Computed values

Compound  Symmetry  Theory  Unscreened plasma frequency [eV]  Square root of the mean-square Fermi velocity [×10⁵ m/s]  Bulk resistivity × electron mean free path [×10⁻¹⁶ Ω m²]  Smallest intraband plasma frequency [eV]  Largest principal plasma frequency [eV]  ρ_0λ along the best axis [×10⁻¹⁶ Ω m²]
Sr3Pd4Sn7  C2/m  r²SCAN  3.62  5.30  21.3  3.19  4.20  16.0